{"compound": "Al2LiNaSe4", "space_group": "#82", "method": "sX-LDA", "remark": "doubtful: it includes the strain energy of another functional's geometry", "energy of mixing ΔE_mix (reference states: LiAlSe2 and NaAlSe2, both in space group I-42d) [meV atom⁻¹]": 20.39}